Computed values

InSb (strain: −0.3%) / VASP (HSE06, coarse mesh) / radiative coefficient B 0.416 10⁻¹⁰ cm³/s / log₁₀ of the direct h-h-e Auger–Meitner coefficient Cp -26.25 cm⁶/s / energy of the lowest X or L valley above the Γ valley 0.682 eV
Ga3InAs4 at −1.2% strain / VASP (HSE06, coarse mesh) / radiative coefficient B 1.13 10⁻¹⁰ cm³/s / log₁₀ C_eeh (direct) -29.12 cm⁶/s / log₁₀ of the direct h-h-e Auger–Meitner coefficient Cp -28.82 cm⁶/s / energy of the lowest X or L valley above the Γ valley 0.464 eV
In4As3Sb (strain: −2%) / VASP (mBJ) / radiative coefficient B 0.160 10⁻¹⁰ cm³/s / log₁₀ of the direct h-h-e Auger–Meitner coefficient Cp -25.91 cm⁶/s / energy of the lowest X or L valley above the Γ valley 0.783 eV
AlIn3Sb4 at −1.3% strain / golden rule on k·p from HSE with spin-orbit coupling, exact exchange interpolated by composition / radiative coefficient B 1.72 10⁻¹⁰ cm³/s
calculated AlGaIn2Sb4 structure / VASP (HSE06, coarse mesh) / radiative coefficient B 1.13 10⁻¹⁰ cm³/s / log₁₀ C_eeh (direct) -29.23 cm⁶/s / energy of the lowest X or L valley above the Γ valley -0.0136 eV
GaInSb2 (strain: −2%) / golden rule on k·p from HSE with spin-orbit coupling, exact exchange interpolated by composition / radiative coefficient B 1.61 10⁻¹⁰ cm³/s
InAs at +1.2% strain / VASP (mBJ) / radiative coefficient B 0.229 10⁻¹⁰ cm³/s / log₁₀ of the direct h-h-e Auger–Meitner coefficient Cp -27.81 cm⁶/s / energy of the lowest X or L valley above the Γ valley 1.05 eV
In2PSb (strain: +0.6%) / VASP (mBJ) / radiative coefficient B 0.214 10⁻¹⁰ cm³/s / log₁₀ of the direct h-h-e Auger–Meitner coefficient Cp -27.05 cm⁶/s / energy of the lowest X or L valley above the Γ valley 0.529 eV
GaSb (strain: +2%) / golden rule on k·p from HSE with spin-orbit coupling, exact exchange interpolated by composition / radiative coefficient B 2.40 10⁻¹⁰ cm³/s
GaIn3Sb4 (strain: −2%) / VASP (HSE06, coarse mesh) / radiative coefficient B 1.07 10⁻¹⁰ cm³/s / log₁₀ of the direct h-h-e Auger–Meitner coefficient Cp -26.19 cm⁶/s / energy of the lowest X or L valley above the Γ valley 0.174 eV
In2AsP at −1% strain / golden rule on k·p from HSE with spin-orbit coupling, exact exchange interpolated by composition / radiative coefficient B 0.822 10⁻¹⁰ cm³/s
Ga3InSb4 (strain: +1.4%) / VASP (mBJ) / radiative coefficient B 0.275 10⁻¹⁰ cm³/s / log₁₀ of the direct h-h-e Auger–Meitner coefficient Cp -25.96 cm⁶/s / energy of the lowest X or L valley above the Γ valley 0.379 eV